DFT results

## Ge(100)-(2×1):H with one H per dimer atom, etch step (*Ge)2(*GeH)GeF + HCl(g) → (*Ge)(*GeH)GeClF + *GeH (HCl breaking the Ge-Ge back bond), cell area 1.28 nm²
HSE06-D3(BJ)//r2SCAN+rVV10 results
remark: r2SCAN+rVV10 missed its lab check on barriers
activation energy E_a with respect to the adsorbed reactant state: 1.63 eV
transition-state energy relative to the separated reactants: 1.20 eV
reverse barrier: 1.27 eV
overall activation energy (maximum energy increase from any state to any subsequent state): 1.63 eV

## OH- and NH-terminated β-Si₃N₄(0001) (6.0 OH/nm², 6.0 NH/nm²), reaction O-H* + Hf(NO3)4 → O-Hf(NO3)3* + HNO3, surface cell area 1.50 nm²
r2SCAN+rVV10 results
remark: this method missed its lab check on barriers; includes a surface proton's move; the slab has a lower form
reaction barrier from the adsorbed state: 1.07 eV

## otherwise Cl-terminated Si(001)-(2×1), reaction BH3(g) → BH2* + H* (dissociative adsorption) at the two atoms of one dimer (bare Si and bare Si), 2.36 nm² supercell
HSE06-D3(BJ)//r2SCAN+rVV10 with a ωB97M-V cluster correction results
remark: r2SCAN+rVV10 missed its lab check on barriers; a higher saddle may lie on the way; the saddle covers only a later part of the step
activation energy from the start of the reaction path: -0.01 eV
transition-state energy relative to the separated reactants: -2.13 eV
reverse barrier: 0.10 eV

## hydroxylated (-111) surface of monoclinic HfO₂, bearing 2.3 terminal and 2.3 bridging OH groups per square nanometre, reaction O-H* + O-Hf(NEt2)3* → (O)2Hf(NEt2)2* + HNEt2 (later ligand exchange; following O-H* + Hf(NEt2)4 → O-Hf(NEt2)3* + HNEt2; the grafted Hf is bonded to two O of the surface), 1.31 nm² supercell
rev-vdW-DF2//r2SCAN+rVV10 results
remark: r2SCAN+rVV10 missed its lab check on barriers; a higher saddle may lie on the way
activation energy E_a: 0.59 eV
reverse reaction barrier relative to the adsorbed product state: 0.44 eV
E_a,overall incl. desorption (largest energy increase from any state to a later one): 0.96 eV

## amorphous SiO₂ with 4.1×10¹⁴ OH/cm², reaction O-H* + SiH3(NiPr2) → O-SiH2(NiPr2)* + H2 (SiH3(NiPr2) = (diisopropylamino)silane), surface cell area 1.45 nm²
r2SCAN+rVV10 results
remark: this method missed its lab check on barriers; one patch of a glass that a learned potential made; the adsorbed and transition states count from slightly different forms of the surface; the slab has a lower form
reaction barrier from the adsorbed state: 1.60 eV

## amorphous WO₃ with an OH density of 4.1 nm⁻², as a model of native W oxide, reaction O-H* + MoO2Br2 → O-MoOBr2(OH)*, surface cell area 1.46 nm²
r2SCAN+rVV10 results
remark: this method missed its lab check on barriers; a lower path may exist; one patch of a glass that a learned potential made
reaction barrier from the adsorbed state: 0.56 eV
transition-state energy relative to the separated reactants: -0.23 eV

## clean Si(001)-2×1, reaction BH3(g) → BH2* + H* (dissociative adsorption) at neighbouring atoms of two dimers in one row (bare Ge and bare Ge), 2.36 nm² cell
RPBE//r2SCAN+rVV10 results
remark: r2SCAN+rVV10 missed its lab check on barriers; a higher saddle may lie on the way
energy barrier measured from the adsorbed state: 1.06 eV
transition-state energy relative to the separated reactants: -0.25 eV
reverse barrier: 0.27 eV